Relaxed structures from a DFT study of (CH3)2NNH2 adsorbed on Ru(0001) precovered with 2.9 CH2CHCH2 per nm²

They can include metastable forms and reference structures, such as a clean host or a free molecule. Learned potentials proposed many of the starting structures, and made any amorphous part.

A slab (C11H23N2Ru64), relaxed in rev-vdW-DF2 with the first 32 atoms held:
100
Lattice="10.8425 0 0 -5.4212 9.3898 0 0 0 25" pbc="T T F"
Ru 0 1.565 6
Ru 2.711 1.565 6
Ru 5.421 1.565 6
Ru 8.132 1.565 6
Ru -1.355 3.912 6
Ru 1.355 3.912 6
Ru 4.066 3.912 6
Ru 6.777 3.912 6
Ru -2.711 6.26 6
Ru 0 6.26 6
Ru 2.711 6.26 6
Ru 5.421 6.26 6
Ru -4.066 8.607 6
Ru -1.355 8.607 6
Ru 1.355 8.607 6
Ru 4.066 8.607 6
Ru 1.355 0.783 8.138
Ru 4.066 0.783 8.138
Ru 6.777 0.783 8.138
Ru 9.487 0.783 8.138
Ru 0 3.13 8.138
Ru 2.711 3.13 8.138
Ru 5.421 3.13 8.138
Ru 8.132 3.13 8.138
Ru -1.355 5.477 8.138
Ru 1.355 5.477 8.138
Ru 4.066 5.477 8.138
Ru 6.777 5.477 8.138
Ru -2.711 7.825 8.138
Ru 0 7.825 8.138
Ru 2.711 7.825 8.138
Ru 5.421 7.825 8.138
Ru 2.715 6.25 10.25
Ru 1.364 8.608 10.22
Ru -0.006 1.561 10.26
Ru 2.719 1.557 10.268
Ru 5.425 1.562 10.256
Ru 8.134 1.563 10.278
Ru -1.355 3.906 10.263
Ru 1.369 3.91 10.28
Ru 4.07 3.902 10.253
Ru 6.782 3.916 10.314
Ru -2.719 6.243 10.271
Ru 0.004 6.264 10.278
Ru 5.423 6.251 10.277
Ru -4.066 8.602 10.254
Ru -1.353 8.607 10.276
Ru 4.076 8.613 10.289
Ru 1.351 0.759 12.291
Ru 6.759 0.762 12.309
Ru 0.004 3.123 12.311
Ru 5.414 3.13 12.325
Ru 4.034 5.446 12.286
Ru -1.373 5.491 12.302
Ru -2.705 7.818 12.287
Ru 2.714 7.801 12.331
Ru 5.441 7.812 12.349
Ru 4.043 0.762 12.395
Ru 9.504 0.768 12.384
Ru 2.688 3.131 12.386
Ru 8.113 3.127 12.39
Ru 1.315 5.473 12.371
Ru 6.74 5.489 12.399
Ru 0.001 7.822 12.393
C 1.33 8.277 14.109
H 2.412 7.88 14.234
C -1.297 2.357 14.316
C 3.919 2.26 14.424
H -0.357 2.973 14.364
C 0.747 5.853 14.45
C 9.726 0.939 14.521
H 4.91 2.757 14.507
C 2.752 3.086 14.546
C 8.32 3.081 14.54
H 4.513 6.896 14.531
C 0.34 7.276 14.464
N 5.463 7.302 14.477
C 3.909 0.831 14.559
H -2.834 7.6 14.641
H 1.273 9.273 14.588
H -0.098 0.659 14.826
N 6.418 6.224 14.752
H 2.911 4.109 14.9
H 8.444 4.106 14.899
H -0.037 5.19 14.852
H 2.975 0.414 14.957
H 4.802 0.378 14.997
H 7.52 2.526 15.048
H 1.876 2.606 15.002
H 1.69 5.653 14.988
H 8.939 0.426 15.092
H -0.505 7.591 15.088
H 4.905 4.856 15.243
H 5.543 8.039 15.2
C -3.233 6.844 15.343
H -2.466 6.076 15.499
C 5.811 5.276 15.702
H 6.521 4.463 15.896
H -3.479 7.327 16.312
H 5.556 5.78 16.655

A slab (C11H23N2Ru64), relaxed in rev-vdW-DF2 with the first 32 atoms held:
100
Lattice="10.8425 0 0 -5.4212 9.3898 0 0 0 25" pbc="T T F"
Ru 0 1.565 6
Ru 2.711 1.565 6
Ru 5.421 1.565 6
Ru 8.132 1.565 6
Ru -1.355 3.912 6
Ru 1.355 3.912 6
Ru 4.066 3.912 6
Ru 6.777 3.912 6
Ru -2.711 6.26 6
Ru 0 6.26 6
Ru 2.711 6.26 6
Ru 5.421 6.26 6
Ru -4.066 8.607 6
Ru -1.355 8.607 6
Ru 1.355 8.607 6
Ru 4.066 8.607 6
Ru 1.355 0.783 8.138
Ru 4.066 0.783 8.138
Ru 6.777 0.783 8.138
Ru 9.487 0.783 8.138
Ru 0 3.13 8.138
Ru 2.711 3.13 8.138
Ru 5.421 3.13 8.138
Ru 8.132 3.13 8.138
Ru -1.355 5.477 8.138
Ru 1.355 5.477 8.138
Ru 4.066 5.477 8.138
Ru 6.777 5.477 8.138
Ru -2.711 7.825 8.138
Ru 0 7.825 8.138
Ru 2.711 7.825 8.138
Ru 5.421 7.825 8.138
Ru 1.364 8.609 10.226
Ru -0.002 1.556 10.258
Ru 2.719 1.557 10.266
Ru 5.427 1.562 10.251
Ru 8.14 1.563 10.274
Ru -1.359 3.92 10.274
Ru 1.367 3.896 10.28
Ru 4.073 3.902 10.251
Ru 6.787 3.918 10.315
Ru -2.716 6.242 10.262
Ru 2.721 6.247 10.258
Ru 5.423 6.248 10.277
Ru -0.018 6.263 10.267
Ru -4.068 8.603 10.261
Ru -1.36 8.604 10.271
Ru 4.069 8.606 10.295
Ru 1.356 0.753 12.296
Ru 6.77 0.774 12.296
Ru 0.004 3.096 12.303
Ru 5.415 3.135 12.323
Ru 1.342 5.446 12.315
Ru 4.047 5.447 12.285
Ru -2.709 7.827 12.288
Ru 2.694 7.798 12.335
Ru 4.051 0.761 12.381
Ru 9.494 0.759 12.388
Ru 2.689 3.122 12.391
Ru 8.114 3.121 12.391
Ru -1.288 5.494 12.385
Ru 6.754 5.494 12.39
Ru 5.431 7.805 12.35
Ru 0.003 7.852 12.382
C 0.02 5.778 14.225
C 1.195 8.057 14.227
C 9.479 2.32 14.342
H 1.077 5.347 14.294
H 2.194 7.526 14.319
C 3.897 2.323 14.411
H -0.427 2.932 14.394
C 3.95 0.891 14.54
C 9.655 0.902 14.533
H 4.869 2.855 14.491
C 8.246 3.039 14.544
H 4.467 6.872 14.501
C 0.026 7.231 14.457
N 5.413 7.291 14.476
C 2.701 3.102 14.558
H -2.901 7.608 14.654
H 1.224 9.032 14.733
N 6.37 6.223 14.771
H -0.174 0.618 14.851
H 2.817 4.13 14.919
H 8.347 4.063 14.911
H -0.555 5.164 14.936
H 3.044 0.434 14.96
H 4.871 0.493 14.975
H 7.436 2.472 15.022
H 1.846 2.58 15.007
H 8.857 0.38 15.077
H -0.772 7.662 15.066
H 5.464 8.023 15.206
H 4.854 4.86 15.264
C -3.297 6.861 15.367
H -2.53 6.101 15.55
C 5.76 5.279 15.722
H 6.469 4.467 15.921
H -3.56 7.362 16.323
H 5.501 5.786 16.672

A slab (C11H23N2Ru64), relaxed in rev-vdW-DF2 with the first 32 atoms held:
100
Lattice="10.8425 0 0 -5.4212 9.3898 0 0 0 25" pbc="T T F"
Ru 0 1.565 6
Ru 2.711 1.565 6
Ru 5.421 1.565 6
Ru 8.132 1.565 6
Ru -1.355 3.912 6
Ru 1.355 3.912 6
Ru 4.066 3.912 6
Ru 6.777 3.912 6
Ru -2.711 6.26 6
Ru 0 6.26 6
Ru 2.711 6.26 6
Ru 5.421 6.26 6
Ru -4.066 8.607 6
Ru -1.355 8.607 6
Ru 1.355 8.607 6
Ru 4.066 8.607 6
Ru 1.355 0.783 8.138
Ru 4.066 0.783 8.138
Ru 6.777 0.783 8.138
Ru 9.487 0.783 8.138
Ru 0 3.13 8.138
Ru 2.711 3.13 8.138
Ru 5.421 3.13 8.138
Ru 8.132 3.13 8.138
Ru -1.355 5.477 8.138
Ru 1.355 5.477 8.138
Ru 4.066 5.477 8.138
Ru 6.777 5.477 8.138
Ru -2.711 7.825 8.138
Ru 0 7.825 8.138
Ru 2.711 7.825 8.138
Ru 5.421 7.825 8.138
Ru -1.353 3.908 10.223
Ru 5.429 6.253 10.231
Ru 2.731 1.548 10.273
Ru 0.007 1.568 10.278
Ru 5.437 1.557 10.274
Ru 8.142 1.553 10.252
Ru 1.359 3.909 10.279
Ru 4.078 3.907 10.26
Ru 6.776 3.917 10.295
Ru 2.714 6.249 10.271
Ru -2.71 6.254 10.283
Ru 0.008 6.256 10.255
Ru -4.045 8.601 10.264
Ru -1.35 8.615 10.301
Ru 1.366 8.594 10.257
Ru 4.06 8.609 10.276
Ru 1.379 0.782 12.304
Ru 6.805 0.756 12.29
Ru 2.708 3.126 12.285
Ru 8.133 3.099 12.336
Ru -1.347 5.453 12.299
Ru 4.089 5.454 12.301
Ru 0.011 7.828 12.315
Ru 5.43 7.816 12.306
Ru 4.106 0.799 12.404
Ru 9.537 0.77 12.37
Ru 0.005 3.115 12.403
Ru 5.408 3.103 12.36
Ru 1.388 5.454 12.393
Ru 6.789 5.5 12.424
Ru -2.676 7.79 12.383
Ru 2.73 7.832 12.381
C -1.327 3.546 14.13
H 8.434 3.151 14.248
C 5.737 6.369 14.165
H 5.463 7.471 14.27
C 10.113 1.123 14.448
C 1.431 6.974 14.394
C -0.333 2.547 14.473
N 5.31 2.595 14.495
C 7.124 6.098 14.487
C -2.771 7.239 14.492
H 0.422 7.44 14.456
C 2.566 7.844 14.53
H 6.261 2.209 14.605
H 2.75 2.852 14.615
H -1.267 4.536 14.613
C 1.479 5.548 14.557
H 4.945 5.763 14.641
N 4.36 1.485 14.69
H 0.064 0.457 14.825
H 2.354 8.871 14.845
H -1.794 6.974 14.924
H 9.177 0.905 14.994
H 0.592 5.077 14.986
H 2.416 5.16 14.978
H 3.437 7.42 15.044
H -3.17 8.137 14.999
H 0.51 2.864 15.1
H 7.353 5.211 15.096
H 5.872 0.118 15.192
H 5.16 3.316 15.221
H 2.379 1.258 15.333
C 3.135 2.051 15.273
C 4.938 0.5 15.622
H -1.194 9.061 15.73
H 3.338 2.462 16.285
H 5.133 0.959 16.611

A slab (C11H23N2Ru64), relaxed in rev-vdW-DF2 with the first 32 atoms held:
100
Lattice="10.8425 0 0 -5.4212 9.3898 0 0 0 25" pbc="T T F"
Ru 0 1.565 6
Ru 2.711 1.565 6
Ru 5.421 1.565 6
Ru 8.132 1.565 6
Ru -1.355 3.912 6
Ru 1.355 3.912 6
Ru 4.066 3.912 6
Ru 6.777 3.912 6
Ru -2.711 6.26 6
Ru 0 6.26 6
Ru 2.711 6.26 6
Ru 5.421 6.26 6
Ru -4.066 8.607 6
Ru -1.355 8.607 6
Ru 1.355 8.607 6
Ru 4.066 8.607 6
Ru 1.355 0.783 8.138
Ru 4.066 0.783 8.138
Ru 6.777 0.783 8.138
Ru 9.487 0.783 8.138
Ru 0 3.13 8.138
Ru 2.711 3.13 8.138
Ru 5.421 3.13 8.138
Ru 8.132 3.13 8.138
Ru -1.355 5.477 8.138
Ru 1.355 5.477 8.138
Ru 4.066 5.477 8.138
Ru 6.777 5.477 8.138
Ru -2.711 7.825 8.138
Ru 0 7.825 8.138
Ru 2.711 7.825 8.138
Ru 5.421 7.825 8.138
Ru 2.708 1.559 10.239
Ru 5.432 1.564 10.232
Ru 0 6.252 10.238
Ru -0.003 1.554 10.271
Ru 8.144 1.557 10.271
Ru -1.353 3.907 10.272
Ru 1.354 3.893 10.29
Ru 4.072 3.912 10.269
Ru 6.782 3.919 10.308
Ru -2.709 6.252 10.275
Ru 2.721 6.258 10.257
Ru 5.424 6.255 10.263
Ru -4.05 8.61 10.262
Ru -1.345 8.606 10.275
Ru 1.352 8.601 10.259
Ru 4.072 8.601 10.277
Ru 1.351 0.768 12.34
Ru 6.764 0.782 12.303
Ru 9.491 0.772 12.322
Ru 2.71 3.147 12.348
Ru 5.416 3.148 12.342
Ru 4.046 5.439 12.29
Ru -1.366 5.504 12.308
Ru 1.375 5.464 12.326
Ru -2.689 7.816 12.296
Ru 5.45 7.823 12.34
Ru 2.705 7.852 12.349
Ru 4.07 0.782 12.411
Ru -0.003 3.134 12.389
Ru 8.118 3.134 12.382
Ru 6.746 5.512 12.387
Ru 0.015 7.788 12.43
C 2.732 1.613 14.113
C 5.215 1.573 14.19
C 0.328 6.439 14.154
H 1.142 5.63 14.253
C -1.385 2.419 14.378
H 2.694 2.723 14.356
H 5.246 2.688 14.365
C 3.954 0.931 14.501
H 1.8 1.119 14.482
H 9.473 1.309 14.479
C -0.133 3.108 14.543
C 8.186 3.072 14.532
N 5.513 7.421 14.457
C 0.826 7.759 14.469
C 2.297 7.954 14.48
H 6.112 1.091 14.614
H -0.582 6.082 14.658
H 4.538 7.18 14.683
N 6.367 6.257 14.764
H -2.75 7.457 14.763
H 2.6 8.904 14.948
H 0.675 2.529 14.991
H 7.382 2.474 14.964
H -0.221 4.1 14.999
H 8.251 4.077 14.96
H 2.794 7.11 15.002
H 3.913 0.027 15.113
H 4.717 5.001 15.099
H 5.788 8.216 15.054
H 0.206 8.402 15.106
C -3.28 6.765 15.445
C 5.618 5.338 15.638
H -2.615 5.924 15.676
H 6.249 4.464 15.846
H -3.55 7.284 16.388
H 5.339 5.83 16.59

A slab (C11H23N2Ru64), relaxed in rev-vdW-DF2 with the first 32 atoms held:
100
Lattice="10.8425 0 0 -5.4212 9.3898 0 0 0 25" pbc="T T F"
Ru 0 1.565 6
Ru 2.711 1.565 6
Ru 5.421 1.565 6
Ru 8.132 1.565 6
Ru -1.355 3.912 6
Ru 1.355 3.912 6
Ru 4.066 3.912 6
Ru 6.777 3.912 6
Ru -2.711 6.26 6
Ru 0 6.26 6
Ru 2.711 6.26 6
Ru 5.421 6.26 6
Ru -4.066 8.607 6
Ru -1.355 8.607 6
Ru 1.355 8.607 6
Ru 4.066 8.607 6
Ru 1.355 0.783 8.138
Ru 4.066 0.783 8.138
Ru 6.777 0.783 8.138
Ru 9.487 0.783 8.138
Ru 0 3.13 8.138
Ru 2.711 3.13 8.138
Ru 5.421 3.13 8.138
Ru 8.132 3.13 8.138
Ru -1.355 5.477 8.138
Ru 1.355 5.477 8.138
Ru 4.066 5.477 8.138
Ru 6.777 5.477 8.138
Ru -2.711 7.825 8.138
Ru 0 7.825 8.138
Ru 2.711 7.825 8.138
Ru 5.421 7.825 8.138
Ru -2.714 6.256 10.232
Ru 4.074 8.594 10.229
Ru 0.02 1.558 10.265
Ru 2.717 1.566 10.275
Ru 5.434 1.554 10.263
Ru 8.125 1.568 10.278
Ru -1.351 3.915 10.27
Ru 1.378 3.906 10.268
Ru 4.083 3.905 10.278
Ru 6.785 3.899 10.251
Ru 2.727 6.248 10.278
Ru 0.011 6.25 10.278
Ru 5.42 6.256 10.309
Ru -4.069 8.601 10.275
Ru -1.346 8.604 10.254
Ru 1.361 8.599 10.268
Ru 4.076 0.803 12.316
Ru 9.49 0.75 12.295
Ru -0.008 3.134 12.34
Ru 2.722 3.121 12.323
Ru 5.439 3.126 12.306
Ru 1.366 5.472 12.306
Ru 6.805 5.452 12.335
Ru -2.71 7.812 12.288
Ru 2.722 7.796 12.3
Ru 1.409 0.755 12.358
Ru 6.798 0.784 12.391
Ru 8.193 3.109 12.352
Ru 4.064 5.435 12.416
Ru -1.349 5.485 12.402
Ru 0.021 7.805 12.374
Ru 5.436 7.848 12.438
C -1.509 3.394 14.235
C -2.602 5.702 14.245
C 4.482 8.768 14.195
H 9.652 0.488 14.264
H 7.235 5.18 14.301
C 5.51 0.052 14.377
H 4.559 0.636 14.445
H -0.486 2.943 14.412
C 1.418 0.224 14.462
C -1.454 4.857 14.459
C -0.016 8.012 14.527
C 5.874 8.487 14.482
C 6.726 0.792 14.551
H 2.806 3.08 14.555
H 5.312 3.39 14.74
N 3.891 5.577 14.673
H 3.696 8.212 14.727
H 3.017 6.114 14.761
H -2.631 6.669 14.762
H 6.636 1.824 14.894
H 8.653 2.792 14.868
H 4.653 6.21 14.947
H -0.968 7.651 14.925
H -3.017 9.336 14.864
H 7.548 0.249 15.029
H 1.058 1.128 14.985
H -0.624 5.268 15.048
H 0.849 7.528 15.003
H 6.114 7.614 15.111
H 1.773 4.264 15.437
C 2.705 3.684 15.503
C 5.091 3.836 15.743
N 3.836 4.559 15.718
H 5.917 4.511 16.015
H 2.643 2.979 16.344
H 5.022 3.035 16.491
